Calculated properties

When a CoFe(11-20) slab (#187) (7.3 Å film) is calculated with SevenNet-l3i5 (machine-learned potential), the E_surf is 3.02 J/m^2. When N_O in rutile iridium oxide (1 in 16) is calculated with DFT-PBEsol, the a-axis lattice constant is 4.488 Å, the c lattice constant is 3.162 Å, the average nearest-neighbor distance at the 3-coordinate dopant site is 1.923 Å and the relative variation of the volume per atom is 0.027 %.